Computed values

crystal  space group  theory  alloy formation enthalpy from the Cm parent compounds HgZn<sub>3</sub>S<sub>4</sub> and HgZn<sub>3</sub>Te<sub>4</sub> [meV atom⁻¹]
HgZn<sub>3</sub>TeS<sub>3</sub>  Cm  r2SCAN  30.23